DFT results

According to RPBE, the (0001) surface of MoGaSi (P3212) (13.2 Å film) has a work function of 4.0 eV. At the r2SCAN level, the (001) surface of ε-FeSi (P213) (4.4 Å film) (remark: doubtful) shows a work function of 4.7 eV. According to LDA, an AuCuAl4(110) slab (Cmme, #67) (t_film = 6.6 Å) has a work function of 4.7 eV. Experimentally, YB6 (Pm-3m) has a work function of 2.22 eV (extrapolated to 0 K; increases linearly with temperature, thermionic emission). According to PBE+rVV10L, the (111) surface of YB6 (Pm-3m) (11.7 Å film) has a work function of 4.3 eV.